compound & symmetry & theory & result \\
\hline
RbTlBe$_{2}$F$_{6}$ & Imma, No. 74 & r²SCAN & electron density of states mass 3.1 m_e; effective density of conduction states at 300 K 1.3e+20 per cm³; distance to the next conduction band 0.92 eV; hole mass 1.7 m_e; hole density of states mass 1.8 m_e; effective density of valence states at 300 K 5.8e+19 per cm³ \\
K$_{2}$ZnGeF$_{6}$ & R$\bar{3}$, No. 148 & r²SCAN & electron density of states mass 0.85 m_e; effective density of conduction states at 300 K 2e+19 per cm³; distance to the next conduction band 1.59 eV; hole mass 1.1 m_e; hole density of states mass 3.4 m_e; effective density of valence states at 300 K 1.6e+20 per cm³ \\
Mn$_{2}$FeCr$_{3}$O$_{8}$ & R$\bar{3}$m, No. 166 & r²SCAN+U & electron density of states mass 16 m_e; effective density of conduction states at 300 K 1.6e+21 per cm³; distance to the next conduction band of its spin 0.00 eV; hole mass 5.0 m_e; hole density of states mass 5.2 m_e; effective density of valence states at 300 K 3e+20 per cm³ \\
GdH$_{2}$Br & R$\bar{3}$m, No. 166 & r²SCAN+rVV10 & electron density of states mass 4.8 m_e; effective density of conduction states at 300 K 2.7e+20 per cm³; distance to the next conduction band of its spin 0.19 eV; hole mass 0.41 m_e; hole density of states mass 0.95 m_e; effective density of valence states at 300 K 2.3e+19 per cm³ \\
C$_{5}$H$_{16}$ClN$_{2}$O$_{4}$PPd & P$\bar{1}$, No. 2 & r²SCAN+rVV10 & electron density of states mass 7.8 m_e; effective density of conduction states at 300 K 5.4e+20 per cm³; distance to the next conduction band 0.01 eV; hole mass 14 m_e; hole density of states mass 9.3 m_e; effective density of valence states at 300 K 7.1e+20 per cm³ \\
NiP$_{2}$TeO$_{9}$ & Pnma, No. 62 & r²SCAN+U & electron density of states mass 1.1 m_e; effective density of conduction states at 300 K 2.8e+19 per cm³; distance to the next conduction band of its spin 0.10 eV; hole mass 17 m_e; hole density of states mass 14 m_e; effective density of valence states at 300 K 1.3e+21 per cm³ \\
Na$_{2}$CdUCl$_{8}$ & P2/m, No. 10 & r²SCAN+U & electron density of states mass 9.9 m_e; effective density of conduction states at 300 K 7.8e+20 per cm³; distance to the next conduction band of its spin 0.00 eV; distance to the conduction bottom of the other spin 0.93 eV; hole mass 31 m_e; hole density of states mass 11 m_e \\
K$_{6}$BrF$_{5}$ & C2/m, No. 12 & r²SCAN & electron density of states mass 0.52 m_e; effective density of conduction states at 300 K 9.4e+18 per cm³; distance to the next conduction band 2.46 eV; hole mass 12 m_e; hole density of states mass 9.9 m_e; effective density of valence states at 300 K 7.8e+20 per cm³ \\